Relaxed structures from a DFT study of the aqueous equilibrium [Zr(C3H2O4)2(H2O)4] ⇌ [Zr(C3H2O4)2(OH)(H2O)2]⁻ + H2O + H⁺; ligand, in any protonation state: malonate

They can include metastable forms and fragments. Learned potentials proposed many of the starting structures.

A dissolved species (6 C, 7 H, 10 O and 1 Zr atoms, charge -1, singlet), relaxed in B3LYP-D4 in a continuum of water:
24
pbc="F F F"
Zr 0.542 -0.604 0.769
O -0.122 -0.678 -1.261
C -1.254 -0.87 -1.862
O -1.346 -1.013 -3.084
C -2.509 -0.863 -0.997
C -2.431 -1.642 0.309
O -1.352 -1.501 1.022
O -3.375 -2.346 0.672
H -2.682 0.193 -0.716
H -3.37 -1.204 -1.582
O 2.114 0.657 0.153
C 2.24 1.919 -0.129
O 3.327 2.438 -0.387
C 0.963 2.751 -0.175
C -0.061 2.492 0.923
O -0.651 3.428 1.46
O -0.3 1.248 1.227
H 1.213 3.816 -0.206
H 0.463 2.49 -1.126
O 1.199 -1.207 2.521
O 1.7 -2.371 -0.047
H 1.337 -1.97 3.096
H 2.483 -2.71 0.418
H 1.874 -2.452 -0.999

A dissolved species (6 C, 9 H, 11 O and 1 Zr atoms, charge -1, singlet), relaxed in B3LYP-D4 in a continuum of water:
27
pbc="F F F"
Zr -0.315 0 -0.689
O -1.583 -1.553 0.066
C -2.388 -1.73 1.065
O -2.927 -2.816 1.298
C -2.683 -0.522 1.939
C -1.472 0.328 2.29
O -0.634 0.59 1.341
O -1.334 0.765 3.438
H -3.209 -0.831 2.849
H -3.36 0.127 1.353
O 2.647 3.081 0.083
C 2.087 1.977 0.13
O 0.958 1.746 -0.448
C 2.729 0.849 0.932
C 2.668 -0.546 0.326
O 1.534 -0.924 -0.173
O 3.661 -1.28 0.357
H 3.767 1.108 1.168
H 2.167 0.795 1.883
O 0.853 0.424 -2.712
O -0.499 -1.727 -2.221
O -1.747 1.104 -1.477
H 1.251 1.31 -2.677
H -0.888 -2.518 -1.811
H -1.901 1.868 -2.046
H 0.341 0.394 -3.537
H 0.277 -2.019 -2.727

A dissolved species (6 C, 9 H, 11 O and 1 Zr atoms, charge -1, singlet), relaxed in B3LYP-D4 in a continuum of water:
27
pbc="F F F"
Zr -1.27 1.432 -0.84
O 2.697 0.144 -2.029
C 1.471 0.119 -1.868
O 0.812 1.088 -1.328
C 0.68 -1.118 -2.288
C -0.668 -0.863 -2.947
O -1.458 -0.004 -2.375
O -0.991 -1.481 -3.964
H 0.473 -1.676 -1.356
H 1.296 -1.753 -2.933
O -0.81 -0.153 0.637
C 0.025 -0.342 1.572
O 0.597 0.594 2.191
C 0.331 -1.787 1.918
C 1.272 -2.073 3.077
O 1.825 -1.043 3.693
O 1.515 -3.218 3.426
H 0.758 -2.261 1.018
H -0.616 -2.316 2.105
O -1.381 3.14 -1.834
O -3.177 1.251 -0.296
O -0.477 2.639 0.897
H 1.486 -0.198 3.255
H -0.789 3.88 -2.026
H -3.705 0.53 0.072
H 0.037 2.048 1.516
H 0.066 3.421 0.708

A dissolved species (6 C, 7 H, 10 O and 1 Zr atoms, charge -1, singlet), relaxed in B3LYP-D4 in a continuum of water:
24
pbc="F F F"
Zr -0.722 1.179 0.237
O 0.873 1.977 -0.918
C 2.077 1.691 -1.284
O 2.775 2.441 -1.967
C 2.633 0.323 -0.883
C 2.261 -0.156 0.488
O 1.162 0.015 1.015
O 3.218 -0.82 1.1
H 3.72 0.298 -1.016
H 2.191 -0.409 -1.586
O -1.762 -0.274 1.381
C -2.207 -1.479 1.212
O -2.537 -2.203 2.156
C -2.368 -1.977 -0.219
C -1.231 -1.662 -1.184
O -0.729 -0.472 -1.138
O -0.857 -2.518 -1.993
H -3.261 -1.464 -0.622
H -2.57 -3.053 -0.217
O -0.485 2.318 1.841
O -2.198 2.135 -0.688
H 2.907 -1.142 1.97
H -0.27 2.276 2.781
H -2.621 2.976 -0.465

A dissolved species (6 C, 7 H, 10 O and 1 Zr atoms, charge -1, singlet), relaxed in B3LYP-D4 in a continuum of water:
24
pbc="F F F"
Zr 0.894 -0.05 0.583
O 1.123 -1.923 -0.365
C 0.345 -2.821 -0.892
O 0.754 -3.935 -1.225
C -1.108 -2.435 -1.128
C -1.801 -1.672 -0.005
O -1.131 -0.72 0.564
O -2.966 -1.942 0.298
H -1.691 -3.325 -1.389
H -1.109 -1.758 -2.002
O 0.902 0.896 -1.271
C 0.452 2.013 -1.768
O 0.778 2.415 -2.884
C -0.546 2.793 -0.925
C -0.241 2.917 0.563
O 0.222 1.862 1.164
O -0.465 3.974 1.155
H -0.699 3.788 -1.356
H -1.502 2.242 -0.994
O 0.591 -0.728 2.726
O 2.795 0.047 1.085
H -0.3 -0.759 3.112
H 1.197 -0.44 3.429
H 3.505 -0.437 1.525

A dissolved species (6 C, 9 H, 11 O and 1 Zr atoms, charge -1, singlet), relaxed in B3LYP-D4 in a continuum of water:
27
pbc="F F F"
Zr 0.556 -0.501 0.252
O 0.863 0.814 1.966
C 0.384 1.943 2.363
O 0.615 2.408 3.488
C -0.458 2.755 1.383
C -1.453 1.988 0.523
O -1.048 0.875 0.002
O -2.58 2.451 0.319
H 0.257 3.222 0.68
H -0.973 3.561 1.917
O -1.855 -3.616 -1.526
C -1.233 -2.551 -1.451
O -0.674 -2.146 -0.355
C -1.124 -1.64 -2.664
C 0.259 -1.051 -2.895
O 0.879 -0.577 -1.861
O 0.739 -1.013 -4.032
H -1.8 -0.786 -2.476
H -1.47 -2.161 -3.563
O 1.953 1.224 -0.412
O -0.648 -1.314 2.061
O 2.132 -1.554 0.815
H 2.572 1.589 0.24
H 2.456 1.054 -1.225
H -0.898 -2.251 2.015
H -0.272 -1.158 2.943
H 2.819 -1.564 1.493

A dissolved species (6 C, 9 H, 11 O and 1 Zr atoms, charge -1, singlet), relaxed in B3LYP-D4 in a continuum of water:
27
pbc="F F F"
Zr 0.846 -0.777 -0.567
O 0.409 -1.726 -2.397
C -0.5 -1.631 -3.32
O -0.384 -2.177 -4.42
C -1.76 -0.847 -2.983
C -1.56 0.496 -2.285
O -0.676 0.552 -1.346
O -2.259 1.463 -2.611
H -2.364 -0.71 -3.886
H -2.336 -1.475 -2.279
O 0.6 0.381 1.263
C -0.319 0.608 2.147
O -1.392 -0.005 2.197
C -0.005 1.663 3.194
C 1.004 2.752 2.865
O 1.869 2.525 1.889
O 1.046 3.79 3.504
H 0.412 1.119 4.063
H -0.934 2.132 3.542
O -1.058 -1.813 0.272
O 2.411 0.237 -1.107
O 1.711 -2.418 0.225
H 3.219 0.74 -1.246
H 2.666 -2.567 0.171
H -0.92 -2.709 0.619
H 1.639 1.655 1.455
H -1.365 -1.257 1.041

A dissolved species (6 C, 7 H, 10 O and 1 Zr atoms, charge -1, singlet), relaxed in B3LYP-D4 in a continuum of water:
24
pbc="F F F"
Zr 0.384 0.462 0.607
O -0.094 -1.565 0.567
C -1.101 -2.321 0.901
O -1.193 -3.492 0.537
C -2.155 -1.713 1.816
C -2.566 -0.272 1.541
O -1.619 0.568 1.248
O -3.746 0.065 1.64
H -1.714 -1.714 2.83
H -3.041 -2.356 1.835
O 2.177 0.054 -0.442
C 2.541 -0.065 -1.683
O 3.725 -0.128 -2.022
C 1.439 -0.166 -2.73
C 0.265 0.792 -2.572
O -0.215 0.946 -1.377
O -0.216 1.351 -3.561
H 1.868 -0.07 -3.733
H 1.017 -1.184 -2.635
O 0.439 2.728 0.646
O 1.339 0.602 2.321
H 0.46 3.216 1.485
H -0.093 3.251 0.022
H 2.097 1.01 2.759

A dissolved species with 12 outer waters (6 C, 33 H, 23 O and 1 Zr atoms, charge -1, singlet), relaxed in B3LYP-D4 in a continuum of water:
63
pbc="F F F"
Zr 0.211 1.034 0.29
O 1.265 2.285 1.723
C 1.01 3.419 2.267
O 1.238 3.647 3.469
C 0.442 4.514 1.379
C -0.735 4.121 0.494
O -0.83 2.899 0.103
O -1.548 4.994 0.152
H 1.25 4.811 0.686
H 0.174 5.394 1.974
O -3.223 -1.35 -0.458
C -2.374 -0.512 -0.809
O -1.738 0.205 0.043
C -2.062 -0.279 -2.272
C -0.576 -0.241 -2.59
O 0.227 0.276 -1.736
O -0.187 -0.697 -3.683
H -2.459 0.721 -2.525
H -2.563 -1.016 -2.907
O 1.827 2.115 -0.872
O -0.732 0.664 2.327
O 1.461 -0.473 0.788
H 2.373 2.687 -0.312
H 2.462 1.588 -1.464
H -1.262 -0.172 2.388
H -0.175 0.744 3.14
H 1.943 -0.51 1.651
O 3.493 0.745 -2.336
H 3.067 0.596 -3.216
H 3.458 -0.135 -1.893
O -0.361 -4.127 -1.172
H -1.276 -3.967 -1.497
H 0.244 -3.705 -1.828
O 0.934 1.092 4.464
H 1.129 2.041 4.26
H 0.649 1.061 5.39
O 2.695 -0.626 3.229
H 2.138 -0.007 3.758
H 3.58 -0.231 3.231
O 2.165 0.31 -4.697
H 2.569 -0.392 -5.229
H 1.332 -0.085 -4.342
O -3.417 3.995 -1.654
H -3.971 4.75 -1.903
H -2.767 4.364 -1.01
O -3.032 -3.714 -1.883
H -3.205 -2.854 -1.434
H -3.167 -3.533 -2.825
O -2.101 -1.741 2.27
H -1.311 -2.23 1.905
H -2.654 -1.585 1.478
O 1.473 -2.924 -2.882
H 0.973 -2.186 -3.281
H 2.064 -2.488 -2.224
O 3.049 -1.63 -1.017
H 2.466 -1.234 -0.309
H 3.736 -2.13 -0.552
O -3.449 -3.233 4.154
H -2.968 -2.726 3.456
H -3.577 -4.114 3.774
O 0.106 -2.873 1.22
H 0.59 -2.044 1.001
H -0.076 -3.31 0.35

A dissolved species with 12 outer waters (6 C, 33 H, 23 O and 1 Zr atoms, charge -1, singlet), relaxed in B3LYP-D4 in a continuum of water:
63
pbc="F F F"
Zr -0.203 0.251 0.087
O 0.171 1.625 1.749
C -0.492 2.593 2.279
O -0.434 2.843 3.495
C -1.335 3.456 1.359
C -2.259 2.716 0.396
O -1.839 1.593 -0.09
O -3.344 3.215 0.087
H -0.629 4.021 0.724
H -1.916 4.178 1.942
O -2.927 -2.756 -1.441
C -2.218 -1.731 -1.436
O -1.523 -1.385 -0.416
C -2.189 -0.838 -2.66
C -0.81 -0.313 -3.017
O -0.055 0.087 -2.056
O -0.466 -0.262 -4.208
H -2.806 0.046 -2.415
H -2.643 -1.342 -3.519
O 1.129 1.897 -0.679
O -1.086 -0.618 1.999
O 1.488 -0.791 0.529
H 1.708 2.371 -0.02
H 1.742 1.652 -1.427
H -1.176 -1.619 2.073
H -0.689 -0.319 2.86
H 2.072 -0.474 1.247
O 1.768 1.127 -4.93
H 0.97 0.597 -4.674
H 2.228 0.589 -5.591
O 3.112 -1.347 -1.589
H 2.54 -1.186 -0.796
H 3.968 -1.626 -1.233
O -4.465 -3.551 -3.598
H -3.913 -3.261 -2.835
H -4.913 -4.351 -3.285
O 4.731 2.875 -1.193
H 5.558 2.392 -1.042
H 4.175 2.27 -1.744
O -1.152 -3.232 2.303
H -1.907 -3.621 1.798
H -0.344 -3.448 1.779
O -3.251 -4.232 0.827
H -4.101 -3.966 1.209
H -3.154 -3.68 0.011
O -0.176 0.213 4.433
H -0.158 1.179 4.245
H 0.754 -0.033 4.547
O 2.954 3.085 0.917
H 3.683 3.009 0.257
H 3.093 2.358 1.558
O 2.991 1.224 -2.497
H 2.619 1.207 -3.415
H 3.111 0.276 -2.237
O -3.55 0.625 2.695
H -2.727 0.191 2.386
H -3.268 1.517 2.943
O 2.658 0.818 2.579
H 1.717 1.104 2.539
H 2.848 0.66 3.515
O 1.123 -3.493 0.773
H 1.903 -3.862 1.212
H 1.305 -2.523 0.69

A dissolved species with 12 outer waters (6 C, 31 H, 22 O and 1 Zr atoms, charge -1, singlet), relaxed in B3LYP-D4 in a continuum of water:
60
pbc="F F F"
Zr -0.247 0.817 0.622
O -1.313 0.656 -1.249
C -2.517 0.35 -1.607
O -2.813 0.007 -2.759
C -3.612 0.459 -0.554
C -3.277 -0.17 0.787
O -2.121 0.079 1.294
O -4.108 -0.883 1.372
H -3.756 1.539 -0.365
H -4.548 0.048 -0.944
O 1.438 1.852 -0.152
C 1.762 3.095 -0.341
O 2.931 3.459 -0.501
C 0.638 4.113 -0.416
C -0.486 3.99 0.604
O -1.015 5.001 1.064
O -0.871 2.791 0.923
H 1.052 5.126 -0.389
H 0.168 3.966 -1.406
O 0.468 0.424 2.419
O 0.65 -1.055 -0.1
H 0.216 -0.291 3.063
H 1.519 -1.325 0.325
H 0.723 -1.296 -1.083
O -0.679 -0.61 -4.409
H -1.485 -0.45 -3.863
H -0.195 0.238 -4.302
O 2.777 0.431 -2.213
H 2.358 0.726 -1.379
H 3.664 0.855 -2.175
O 4.989 1.996 -1.62
H 5.551 1.586 -0.944
H 4.311 2.505 -1.116
O 1.385 -3.466 2.68
H 2.015 -2.897 2.187
H 0.655 -3.604 2.039
O 1.081 -1.716 -2.579
H 0.411 -1.4 -3.235
H 1.819 -1.072 -2.652
O 3.193 0.67 2.372
H 2.205 0.665 2.455
H 3.373 1.363 1.718
O -6.525 -1.631 0.238
H -6.915 -2.242 0.88
H -5.668 -1.361 0.641
O 0.484 1.724 -3.339
H -0.108 1.465 -2.606
H 1.356 1.368 -3.065
O -0.209 -1.624 4.056
H 0.41 -2.29 3.674
H -1.093 -1.924 3.739
O -0.767 -3.334 0.857
H -0.942 -3.934 0.117
H -0.393 -2.52 0.456
O -2.545 -2.701 2.911
H -3.147 -2.038 2.512
H -1.991 -2.994 2.154
O 2.912 -1.708 1.109
H 3.176 -0.856 1.547
H 3.656 -1.972 0.547

A dissolved species with 12 outer waters (6 C, 31 H, 22 O and 1 Zr atoms, charge -1, singlet), relaxed in B3LYP-D4 in a continuum of water:
60
pbc="F F F"
Zr -1.172 -0.695 1.422
O -1.835 -0.841 -0.63
C -2.928 -1.149 -1.229
O -3.01 -1.227 -2.468
C -4.171 -1.373 -0.38
C -3.977 -2.117 0.934
O -2.945 -1.796 1.659
O -4.797 -2.961 1.295
H -4.536 -0.364 -0.111
H -4.949 -1.863 -0.974
O 0.213 0.72 0.675
C 0.128 1.87 0.108
O 1.083 2.374 -0.508
C -1.199 2.608 0.148
C -2.131 2.325 1.317
O -2.808 3.241 1.803
O -2.22 1.107 1.742
H -1.023 3.685 0.054
H -1.741 2.289 -0.762
O -0.457 -1.003 3.233
O 0.193 -2.243 0.675
H -0.052 -1.734 3.76
H 0.969 -2.532 1.236
H 0.55 -2.128 -0.258
O -0.542 -0.733 -3.527
H -0.518 -1.099 -4.424
H -1.461 -0.904 -3.188
O 3.368 -2.844 -2.982
H 3.92 -2.024 -2.923
H 3.852 -3.512 -2.474
O -2.912 5.694 0.584
H -3.779 6.065 0.81
H -2.875 4.823 1.051
O 0.648 1.82 -3.385
H 0.815 2.018 -2.446
H 0.205 0.944 -3.387
O 4.643 -0.408 -2.775
H 5.543 -0.424 -2.416
H 4.08 -0.046 -2.045
O 2.325 -2.871 2.126
H 2.9 -3.569 1.779
H 2.827 -2.009 2.02
O 0.952 -2.961 4.501
H 0.5 -3.813 4.594
H 1.521 -3.056 3.699
O 2.894 0.253 -0.785
H 2.239 -0.429 -1.074
H 2.36 1.077 -0.708
O 1.214 -1.751 -1.69
H 1.926 -2.257 -2.153
H 0.593 -1.426 -2.387
O 1.663 0.798 3.56
H 1.952 0.729 4.482
H 0.883 0.198 3.493
O -2.658 5.044 -2.103
H -2.777 5.308 -1.16
H -3.012 5.787 -2.613
O 3.444 -0.473 1.848
H 2.837 0.044 2.429
H 3.243 -0.183 0.925
